Calculated properties

The C_O–F_O pair in α-quartz SiO2 (space group P3221) was studied in HSE06 (remark: C_O–F_O(-1) has rearranged away from the named sites; shallow levels aren't counted), where its minimum stable defect charge q equals -1 e.
The N_O–Zn_Ga pair in monoclinic InGaZnO4 (space group P2/m) (atomically ordered alloy) was studied in HSE06 (remark: shallow levels aren't counted), where its minimum stable defect charge q equals -2 e.
Al on Hf's site next to Si on Hf's site in HfO2 (space group Pca21) was studied in HSE06 (remark: shallow levels aren't counted), where its minimum stable defect charge q equals -3 e.
Within HSE06, the Ge_Si–O_N pair in beta-Si3N4 (remark: the host may rearrange around Ge_Si–O_N(-3); some electrons of Ge_Si–O_N(-3) may be the host's own; shallow levels aren't counted) is found to have a minimum stable defect charge q of -3 e.
An Y_Zr center in monoclinic ZrO2 (space group P21/c) was studied in HSE06 (remark: shallow levels aren't counted), where its minimum stable defect charge q equals -1 e.
The Ca_Ga–Zn_Ga pair in wurtzite GaN was studied in HSE06 (remark: shallow levels aren't counted), where its minimum stable defect charge q equals -2 e.
Within HSE06, the Se_S–V_Mo pair in molybdenite (MoS2) (space group P63/mmc) (remark: Se_S–v_Mo(-3) may not be converged; shallow levels aren't counted) is found to have a minimum stable defect charge q of -3 e.
Interstitial O in HfZrO4 (space group Pc) (an ordered alloy) was studied in HSE06 (remark: shallow levels aren't counted), where its minimum stable defect charge q equals -2 e.
Within HSE06, the C_Si–S_C pair in 4H-SiC (remark: C_Si–S_C can rearrange into a lower defect; shallow levels aren't counted) is found to have a minimum stable defect charge q of 0 e.
The Li_Ga–Li_i pair in β-Ga2O3 was studied in HSE06 (remark: shallow levels aren't counted), where its minimum stable defect charge q equals -1 e.
The Cl_Se–V_Zn pair in cubic ZnSe was studied in HSE06 (remark: shallow levels aren't counted), where its minimum stable defect charge q equals -1 e.
Within HSE06, the C_N–H_i pair in hexagonal BN (remark: C_N–H_i(-2) is lower with its parts further apart; shallow levels aren't counted) is found to have a minimum stable defect charge q of -2 e.